Simulation summary

Compound & Symmetry & System & Functional & Result \\
\hline
Ba-Pt compound Ba4Pt & Pm-3m, #221 & - & PBEsol & lowest optical-branch frequency at the BZ center (negative for an imaginary mode) 42.24 1/cm; electron-phonon coupling parameter 0.199; electron mean free path at 300 K 9.918 nm \\
stannite-type SnZnAg2S4 & - & -0.5% (110) biaxial strain & HSE06 & lowest optical-branch frequency at the BZ center (negative for an imaginary mode) 49.23 1/cm \\
MgSc2HfO6 & R3 & - & HSE06 & lowest optical-branch frequency at the BZ center (negative for an imaginary mode) 177.2 1/cm \\
AuLuSSe & R-3m, #166 & - & PBEsol & lowest optical-branch frequency at the BZ center (negative for an imaginary mode) -73.74 1/cm \\
D022-Al3Mg & - & - & PET-OMat-S (machine-learned potential) & lowest optical-branch frequency at the BZ center (negative for an imaginary mode) 163.7 1/cm \\
CaYIr4 & F-43m & +3% biaxial strain in the (001) plane, other dimensions held & HSE06 & lowest optical-branch frequency at the BZ center (negative for an imaginary mode) -50.34 1/cm \\
MoCo2 & Cmcm & - & HSE06 & lowest optical-branch frequency at the BZ center (negative for an imaginary mode) 119.9 1/cm \\
Rb4SiCN4 & C2/m & - & r2SCAN & lowest optical-branch frequency at the BZ center (negative for an imaginary mode) 48.75 1/cm; one-third of the trace of the high-frequency dielectric tensor 2.907; directionally averaged long-wavelength refractive index 1.705 \\
HfSi2GeO8 & Cmm2, #35 & under 1.5 GPa & r2SCAN & lowest optical-branch frequency at the BZ center (negative for an imaginary mode) 63.05 1/cm; one-third of the trace of the high-frequency dielectric tensor 3.866; directionally averaged long-wavelength refractive index 1.966 \\
CIN & R3m & at 4 GPa & vdW-DF2 & lowest optical-branch frequency at the BZ center (negative for an imaginary mode) 165.8 1/cm \\
CB4Cl6O & R3m, #160 & under 4.5 GPa & rVV10 & lowest optical-branch frequency at the BZ center (negative for an imaginary mode) 40.94 1/cm \\
Au2GeS3 & Cc & - & PBEsol & lowest optical-branch frequency at the BZ center (negative for an imaginary mode) 18.88 1/cm \\
MoNb3CN2 & Immm, #71 & - & MACE-MPA-0 (machine-learned potential) & lowest optical-branch frequency at the BZ center (negative for an imaginary mode) 38.66 1/cm \\
Ti2HfC3 & Immm & - & PBEsol & lowest optical-branch frequency at the BZ center (negative for an imaginary mode) 215.6 1/cm; electron-phonon coupling parameter 0.209; electron mean free path at 300 K 18.56 nm \\
cesium barium tantalum oxide CsBa2TaO5 & Immm, #71 & using the RbBa2TaO5 cell parameters & r2SCAN & lowest optical-branch frequency at the BZ center (negative for an imaginary mode) 71.11 1/cm; one-third of the trace of the high-frequency dielectric tensor 4.030; directionally averaged long-wavelength refractive index 2.007 \\
magnesium zinc oxide Mg3Zn2O5 & C2/m, #12 & - & MACE-MPA-0 (machine-learned potential) & lowest optical-branch frequency at the BZ center (negative for an imaginary mode) 127.9 1/cm \\
ZrHfCTe & P-6m2, #187 & - & PBEsol & lowest optical-branch frequency at the BZ center (negative for an imaginary mode) 76.21 1/cm; phonon contribution to the basal-plane electrical resistivity at 300 K 13.00 μΩ cm; c-axis ρ_e-ph at 300 K 18.23 μΩ cm; electron-phonon coupling parameter 0.159; electron mean free path at 300 K 19.36 nm \\
Co-Fe-Pb compound Co2FePb & Fm-3m, #225 & - & AM05 & lowest optical-branch frequency at the BZ center (negative for an imaginary mode) 148.1 1/cm \\
V-Ru-Ir-Ga compound VRuIrGa & F-43m, #216 & under 1.5 GPa & r2SCAN & lowest optical-branch frequency at the BZ center (negative for an imaginary mode) 194.9 1/cm \\
beryllium copper gallium selenide BeCuGaSe3 & Cm, #8 & - & revPBE0+SOC & lowest optical-branch frequency at the BZ center (negative for an imaginary mode) 70.06 1/cm \\
aluminum gallium tin iodide AlGaSnI6 & R3, #146 & - & rVV10 & lowest optical-branch frequency at the BZ center (negative for an imaginary mode) 26.10 1/cm \\
Ge2SiC & P3m1, #156 & - & PET-MAD-S 1.6 (machine-learned potential) & lowest optical-branch frequency at the BZ center (negative for an imaginary mode) 57.41 1/cm \\
Ta-Nb-Co-Ag compound TaNbCo3Ag & R3m, #160 & - & vdW-DF2 & lowest optical-branch frequency at the BZ center (negative for an imaginary mode) -79.43 1/cm \\
KHCl2 & I4/mcm, #140 & - & r2SCAN & lowest optical-branch frequency at the BZ center (negative for an imaginary mode) 58.61 1/cm; one-third of the trace of the high-frequency dielectric tensor 2.458; directionally averaged long-wavelength refractive index 1.568; optical birefringence (extraordinary minus ordinary) -0.128 \\